First-principles data

## TiRh2 [Pnma], (100) slab, 10.5 Å slab
DFT (LDA) results
DOS near EF (about ±0.2 eV): 0.797 states/eV per atom

## Hf4SeS [P-6m2], neutral S vacancy defect, 24-atom supercell, referenced to the pure elements
SevenNet-l3i5 (machine-learned potential) results
formation enthalpy: 4.24 eV